Computed values

Formula, Case, Method, Remark, out-of-plane electric field in the film (negative when opposite to the polarization) [MV/cm]
a shorted capacitor of polar (Pca21) Hf0.5Zr0.5O2 (111) between Ru(0001) electrodes, "6 cation planes thick, ordered alloy, hcp Ru strained to fit the film, abrupt single-domain model, polarization counted from cubic fluorite, with La in place of all the outermost cations and 1/2 O removed for each outermost cation at its top interface, polarized away from the top interface", r2SCAN+rVV10, not checked against measurements, -3.2
ferroelectric Pca2_1 Hf0.5Zr0.5O2(001) film sandwiched between W(110) electrodes under short-circuit conditions, "8 cation planes thick, ordered alloy, bcc W strained to fit the film, abrupt single-domain model, polarization counted from cubic fluorite, with 1/2 O removed and 1/2 F added for each outermost cation at its top interface, polarized away from the top interface", LDA on r2SCAN+rVV10 geometries, not checked against measurements, 2.6
tetragonal BaTiO3(001) thin film (space group P4mm) with platinum (001) top and bottom electrodes shorted together, "tFE = 17 cation layers, TiO2-terminated, film strain εxx = εyy = -2%, FCC Pt strained to the FE lattice, sharp interfaces, single domain", TASK on r2SCAN+rVV10 geometries, "not checked against measurements; sensitive to the k-mesh; carriers spilled into the film in r2SCAN+rVV10, so barriers and fields reflect a pinned band edge, not the interface", -2.8
short-circuited SrRuO3/BaTiO3/SrRuO3 (001) capacitor with a tetragonal P4mm film and RuO2-terminated electrodes, "thickness 13 cation planes, terminated by BaO, SrRuO3 in the cubic perovskite structure strained to match the ferroelectric, abrupt junctions, single-domain state", LDA on r2SCAN+rVV10 geometries, not checked against measurements; sensitive to spin; a band edge may be pinned at the Fermi level, -2.1
a shorted capacitor of tetragonal (P4mm) PbTiO3 (001) between Pt(001) electrodes, "17 cation planes thick, ending in TiO2, at -3% biaxial strain, fcc Pt strained to fit the film, abrupt single-domain model", RPBE on r2SCAN+rVV10 geometries, not checked against measurements, 0.6
a shorted capacitor of wurtzite AlN (0001) between Ti(0001) electrodes, "8 cation planes thick, hcp Ti strained to fit the film, single domain", RPBE on r2SCAN+rVV10 geometries, not checked against measurements; the electrode is strained by up to 5.9%; an interface reacted, 5.8
ferroelectric Pca2_1 Hf0.5Zr0.5O2(001) film sandwiched between Mo(110) electrodes under short-circuit conditions, "film thickness 8 cation layers, ordered cations, bcc Mo constrained to the film's in-plane lattice, abrupt junctions, one domain, P vs. cubic fluorite, top interface fully Y-substituted in its last cation plane and deficient by 1/2 O per cation of that plane, P towards the substituted interface", PBEsol on r2SCAN+rVV10 geometries, not checked against measurements, -3.1
ferroelectric Pca2_1 Hf0.5Zr0.5O2(001) film sandwiched between Pt(111) electrodes under short-circuit conditions, "8 cation layers thick, ordered alloy, fcc Pt strained to match the film, abrupt interfaces, single domain, polarization relative to cubic fluorite", PBEsol in Quantum ESPRESSO on r2SCAN+rVV10 geometries, not checked against measurements; the electrode is strained by up to 5.7%; an electrode reconstructed, 0.7
Pca2_1 ZrO2(001) ferroelectric capacitor with CoAl(110) top and bottom electrodes in short circuit, "monodomain ferroelectric 8 cation layers thick, CsCl-phase CoAl strained to be commensurate with it, sharp interfaces, zero of polarization at cubic fluorite", r2SCAN+rVV10, not checked against measurements; the electrode is strained by up to 6.5%; sensitive to spin, 4.4
Mo(110)/w-Al0.67Sc0.33N(0001)/Mo(110) capacitor in short circuit, "monodomain layer 10 cation planes thick, lower-fraction cation ordered into zigzag chains, abrupt junctions, bcc Mo strained to be commensurate with the layer", r2SCAN+rVV10, not checked against measurements, 1.8
a shorted capacitor of wurtzite AlN (0001) between Rh(110) electrodes, "8 cation planes thick, fcc Rh strained to fit the film, abrupt single-domain model", LDA on r2SCAN+rVV10 geometries, not checked against measurements, -5.5
Pt(111)/w-Al0.67Sc0.33N(0001)/Pt(111) capacitor in short circuit, "8 cation planes thick, ordered alloy with zigzag chains of the rarer cation, fcc Pt strained to fit the film, abrupt single-domain model, with 2/3 N added for each outermost cation at its top interface, polarized away from the top interface", RPBE on r2SCAN+rVV10 geometries, not checked against measurements; an electrode reconstructed, -1.1